First-principles data

interstitial O near the interface of amorphous HfO2 on amorphous InGa3Zn2O8, 3.1 Å into the amorphous HfO2 from interface 1, bonded to 1 Hf + 2 O at charge +2, bonded to 4 Hf at charge -2 by hybrid DFT (HSE06) (remark: one site in one model; includes a wider rearrangement of the stack; the defect moves or rebonds away from this site; not converged with the cell's size; its depth differs with its charge; this method missed its lab check) -> E_t − E_v (0/-2), a-InGa₃Zn₂O₈ 2.14 eV, thermodynamic transition level (0/-2), energy below the conduction band minimum of amorphous InGa₃Zn₂O₈ 0.72 eV, E_t − E_v (0/-2), a-HfO₂ 1.61 eV, thermodynamic transition level (0/-2), energy below the conduction band minimum of amorphous HfO₂ 3.94 eV
Fe_Ga near the a-Al₂O₃/a-InGa₃Zn₂O₈ interface, 4-coordinated site (all O) in amorphous InGa₃Zn₂O₈, 0.4 Å away from interface 1 by TASK (remark: one site in one model; one charge is only metastable; the glass itself may hold the carrier) -> E_t − E_v (0/-1), a-InGa₃Zn₂O₈ 3.16 eV